Sr₂Ag₂ZrS₅ (space group No. 12) by PBEsol → elastic-constant Debye temperature TD 299.4 K
Nb₂W₂S₅Te₃ (space group No. 6) by v2-sregTM → density of states N(E) averaged over approximately EF ± 0.4 eV 0.440 states/eV per atom
Ba₃MnN₃ (0001) (space group No. 176), 10.9 Å film by HSE06 → density of states N(E) averaged over approximately EF ± 0.2 eV 0.189 states/eV per atom, spin polarisation near the Fermi level 91.06 %, max. atomic spin moment ms 1.814 Bohr magnetons
InAl₃N₂As₂ (11-20) (space group No. 156), 3.6 Å film by HSE06 → calculated Eg 2.82 eV
Au₄CuInSn₆ (space group No. 146) by HSE06 → density of states N(E) averaged over approximately EF ± 0.4 eV 0.342 states/eV per atom
RbGeFBr2 (space group P21/m), neutral F vacancy, 40-atom cell by HSE06 → calculated width of the largest electronic gap close to EF 2.169 eV, calculated E_LUMO − E_HOMO 2.169 eV, total spin magnetic moment of the cell 1 Bohr magnetons, max. atomic spin moment ms 0.389 Bohr magnetons
MgV2Pd9 (space group P4/mmm), neutral Pd-on-V antisite, 48-atom cell by PBEsol → density of states N(E) averaged over approximately EF ± 0.4 eV 0.881 states/eV per atom, max. atomic spin moment ms 0.000 Bohr magnetons
MgLa₁₄Bi (space group No. 123), neutral missing La atom (v_La) (site 4 of 5), 32-atom cell, from the pure elements by PBEsol → energy of formation 1.63 eV
Ca₄Ag₂ZnGa (11-20) (space group No. 166), 10.3 Å film by HSE06 → work function Φ 3.04 eV
Sc₅AsSe₅ (space group No. 12) by HSE12s → density of states N(E) averaged over approximately EF ± 0.4 eV 0.274 states/eV per atom
Mg₃Hf₂ (11-20) (space group No. 166), 9.5 Å film by LDA (remark: doubtful: it includes the strain energy of another functional's geometry) → γ_surf 1.48 J m⁻²
Ta3Mo8 (space group C2/m), (110) surface, 8.3 Å film by r²SCAN → mean nearest-neighbour (NN) spacing 2.593 Å, distance between the top and bottom atomic planes of the slab 7.407 Å, minimum interatomic distance 2.453 Å